DFT results

compound; system; functional; remark; E(0/-2) − EV in terms of the 4H-SiC valence band edge [eV]
substitutional carbon on the silicon site in the vicinity of the polar-face 4H-SiC/SiO2 interface; in the 4H-SiC, 0.8 Å away from interface 1 with SiO2, Si face (0001); HISS; "one site in one model; the same calculation in HSE06 missed its lab check"; 3.45